Simulation summary

vdW-DF-cx run on WZrSe4 in P3m1 finished: density of states within about 0.2 eV of the Fermi level = 0.343 states/eV per atom
PBE run on VTi3Si4 in Pmmm, +1% equibiaxial strain in (001), other strain components zero finished: density of states within about 0.2 eV of the Fermi level = 0.646 states/eV per atom
PBEsol run on TaNbN2 in P-6m2 finished: density of states within about 0.2 eV of the Fermi level = 0.069 states/eV per atom
revPBE run on WHfO4 in Cmmm finished: density of states within about 0.2 eV of the Fermi level = 0.790 states/eV per atom
SCAN run on rock-salt SnSb in Fm-3m, +1% uniaxial strain along [001], other dimensions held finished: density of states within about 0.2 eV of the Fermi level = 0.446 states/eV per atom, mean Fermi velocity = 13.99 10⁵ m/s, energy relative to the unstrained cell = 1.227 meV/atom, uniaxial stress, positive in tension = 1.360 GPa
PBEsol run on PbSiGe2 in R3m, +2.4% axial strain along [0001] at fixed cross-section finished: density of states within about 0.2 eV of the Fermi level = 0.171 states/eV per atom, mean Fermi velocity = 6.489 10⁵ m/s, energy relative to the unstrained cell = 4.722 meV/atom, uniaxial stress, positive in tension = 2.281 GPa
PBE run on ZnPbSe2 in P4mm, at the lattice parameters of ZnPbS2 finished: density of states within about 0.2 eV of the Fermi level = 0.231 states/eV per atom, mean Fermi velocity = 5.878 10⁵ m/s
PBE run on Gd2YO2 in I4/mmm finished: density of states within about 0.2 eV of the Fermi level = 1.024 states/eV per atom, spin polarisation near the Fermi level = -23.94 %, largest spin moment on one atom = 6.886 μB
LAK run on Mo in Im-3m finished: density of states within about 0.2 eV of the Fermi level = 0.534 states/eV per atom, mean Fermi velocity = 8.159 10⁵ m/s, shear modulus (Hill average) = 113.5 GPa, Young's modulus (Hill average) = 294.4 GPa, elastic constant C11 = 445.3 GPa, elastic constant C12 = 140.6 GPa; vs measured: shear modulus 125.6 GPa (bcc, polycrystal, 298 K), Young's modulus 320 GPa (bcc), C11 463.7 GPa (single crystal, 273 K), C12 167.6 GPa (single crystal, 300 K, adiabatic)
rev-vdW-DF2 run on Hg4SnSe4Te in R3m (remark: doubtful) finished: density of states within about 0.2 eV of the Fermi level = 0.294 states/eV per atom
PW91 run on HfSi2CGe2 in P3m1 finished: density of states within about 0.2 eV of the Fermi level = 0.409 states/eV per atom
PBE run on Zr3Ga2 in P4/mbm finished: density of states within about 0.2 eV of the Fermi level = 1.127 states/eV per atom